{"formula": "a regular Si-O bond near the interface of monoclinic HfO2(001) on amorphous SiO2", "case": "0.6 Å into the amorphous SiO2 from interface 1, total charge 0, reaction: Si-O + HF → Si-F + H-O", "xc": "r2SCAN + transition-state theory with a kT/h prefactor", "remark": "one path at one site in one model; the bonds that change differ from those named; an end point may not be fully relaxed; not checked against measurements", "base-10 logarithm of the zero-point-corrected forward rate in s⁻¹ at 125 °C": -7.3, "base-10 logarithm of the zero-point-corrected forward rate in s⁻¹ at 400 °C": 1.2}
{"formula": "Ga on Al's site near the interface of amorphous Al2O3 on amorphous InGaZn4O7", "case": "1.8 Å into the amorphous Al2O3 from interface 2, at a site bonded to 5 O", "xc": "r2SCAN", "remark": "one site in one model; shallow levels aren't counted", "stable charge state q for any E_F in the a-InGaZn4O7 gap [e]": 0.00}
{"formula": "the reaction MoO2Br2* + H* → MoO2Br* + HBr* on Mo/Si-terminated tetragonal MoSi2(110)", "xc": "rev-vdW-DF2", "remark": "this method puts whole depositions too far uphill", "energy of reaction with all species adsorbed separately [eV]": 1.29}
{"formula": "CuAl2", "sg": "I4/mcm", "case": "C16 structure, in tension along [001], other stresses relaxed", "xc": "r2SCAN", "transverse strain along [100] at 1% tensile strain [%]": -0.2, "transverse strain along [100] at 2.5% tensile strain [%]": -0.6, "transverse strain along [100] at 5% tensile strain [%]": -1.2, "transverse strain along [100] at 5.6% tensile strain [%]": -1.4, "transverse strain along [100] at 6.2% tensile strain [%]": -1.6, "transverse strain along [100] at 6.9% tensile strain [%]": -1.9}
{"formula": "hafnium(IV) oxide (HfO2)", "sg": "Pca21, No. 29", "case": "scandium substitutional on hafnium complexed with a tantalum substitutional on hafnium, charge +1, spin 1/2, about C1 symmetry, nucleus: Hf with 7 O at 2.03 to 2.26 Å, 2.24 Å from the atom with the most spin", "xc": "PBEsol on HSE06 geometries", "remark": "the electron may be partly the host's own; the isotropic part lacks core polarization", "Hf-177 isotropic HFCC [MHz]": -10.9, "dipolar ¹⁷⁷Hf hyperfine coupling constant T (A∥ = a_iso + 2T) [MHz]": -0.03}
{"formula": "gas-phase proton-transfer reaction SiCl3CH3 + HCl → SiCl4 + CH4", "xc": "r2SCAN-D4//ωB97X-D3(BJ)", "remark": "the same calculation in ωB97M-V missed its lab check on activation energies", "enthalpy of activation at 298 K (singlet pathway, from separated reactants) [kJ mol⁻¹]": 193.2}
{"formula": "amorphous oxide of In and Zn in the atomic ratio 2:1", "case": "Zn atom (neighbours O at 1.91, 1.93, 1.96 and 2.18 Å; nearest metal Zn at 2.93 Å), quenched sample no. 5, free of defects", "xc": "HSE06 ΔSCF on r2SCAN geometries", "remark": "not checked against measurements; a learned potential made the glass", "core-electron binding energy shift ΔCEBE of Zn 2p from the Zn mean in the defect-free film [eV]": -0.12}
{"formula": "near-interface V_Si for SiO2 on polar-face 4H-SiC (model 3)", "case": "Si face ((0001)) of 4H-SiC in contact with SiO2, interface 1, 0.6 Å in on the 4H-SiC side, 3 C + 1 O neighbours bonded", "xc": "HISS", "remark": "one site in one model; the defect moves or rebonds away from this site; includes a wider rearrangement of the stack; the same calculation in HSE06 missed its lab check", "(0/-2) charge transition level above the VBM of 4H-SiC [eV]": 2.65}
{"formula": "amorphous multicomponent oxide with In, Ga and Zn cations in a mole ratio of 1:3:6", "case": "O atom (bonded to 1 In, 1 Ga and 2 Zn; 2.63 Å from the defect) at interstitial H (charge +1; as a hydroxyl; nearest metals Zn at 2.3 Å, Zn at 2.4 Å, Zn at 2.5 Å, Ga at 2.8 Å and Zn at 2.8 Å)", "xc": "HSE06 on r2SCAN geometries", "remark": "such values missed their lab check; a learned potential made the glass", "¹⁷O quadrupole coupling C_Q (eQV_zz/h) [MHz]": 5.12}
{"formula": "reaction Nb(CF3)Cl4(g) → NbCl4(g) + CF3(g)", "xc": "PBE0-D3(BJ)//ωB97X-D3(BJ)", "remark": "not checked against measurements", "bond strength (BDE, 0 K) [eV]": 1.34}
{"formula": "N dangling bond (two Si back-bonds) carrying added H in the interface region of Si3N4 on polar GaN", "case": "5.3 Å deep in a-Si3N4 on Ga-face GaN (0001), interface 1", "xc": "r2SCAN", "remark": "one site in one model; a lower structure may be missing; not checked against measurements", "energy change upon passivation, with atoms supplied by or released as H2 molecules and the Fermi energy at the center of the GaN bandgap (negative when exothermic) [eV]": -2.02}
{"formula": "the fourth transition state in the aqueous cleavage of the Zr-O bond of Zr(OH)3-OZr(OH)3 (a cluster model of ZrO2) by HO2⁻ (keeping its O-O bond)", "case": "3 further explicit waters, etchant at 1 mol/L, a path on which the metal first binds the new group; at this point: Zr-O breaks", "xc": "B3LYP-D4/C-PCM", "d(Zr–O) for the bond to the leaving group [Å]": 3.166, "imaginary frequency magnitude [1/cm]": 76}
{"formula": "Cu_4 supported on Si(100)(2×1)-Cl, two Cl per dimer (one on each dimer atom)", "case": "most favorable adsorption geometry found, cluster unreacted with the surface", "xc": "HSE06+D3(BJ)//r2SCAN+rVV10", "remark": "the same calculation in r2SCAN+rVV10 missed its lab check; an atom lies within the surface; rests on an intact structure that is metastable against reacting with the surface", "fragmentation energy into adsorbed clusters of 2 and 2 atoms [eV]": 0.86}
{"formula": "cubic scandium sesquioxide", "case": "palladium substitutional on scandium, Wyckoff 8a site, 6-fold coordinated by O, mean neighbour distance 2.12 Å", "xc": "r2SCAN", "d_NN(Pd–O) at q = -3 [Å]": 2.09, "off-centre displacement of the Pd atom at charge -3 [Å]": 1.10}
{"formula": "a shorted capacitor of polar (Pca21) Hf0.5Zr0.5O2 (001) between W(110) electrodes", "case": "8 cation planes thick, ordered alloy, bcc W strained to fit the film, abrupt single-domain model, polarization counted from cubic fluorite, with Mg in place of all the outermost cations and 1 O removed for each outermost cation at its top interface, polarized away from the top interface, planes counted from the interface that the polarization points away from", "xc": "r2SCAN+rVV10", "remark": "not checked against measurements; the film became distorted at an interface", "cation ⟨q_Bader⟩ in cation layer 1 [e]": 1.70, "cation ⟨q_Bader⟩ in cation layer 2 [e]": 2.65, "cation ⟨q_Bader⟩ in cation layer 3 [e]": 2.68, "cation ⟨q_Bader⟩ in cation layer 4 [e]": 2.68, "cation ⟨q_Bader⟩ in cation layer 5 [e]": 2.68, "cation ⟨q_Bader⟩ in cation layer 6 [e]": 2.68}
{"formula": "amorphous oxide of In and Zn in the atomic ratio 1:3", "case": "Zn atom (bonded to 4 O; 3.11 Å from the defect) at an O vacancy (charge 0; the missing O was bonded to 2 In and 2 Zn; nearest metals Zn at 1.8 Å, In at 2.2 Å, In at 2.2 Å, Zn at 2.4 Å and Zn at 3.1 Å)", "xc": "r2SCAN", "remark": "such values missed their lab check; a learned potential made the glass; it may ionize in a larger cell", "QCC C_Q for Zn-67 [MHz]": -17.7, "η_Q": 0.74}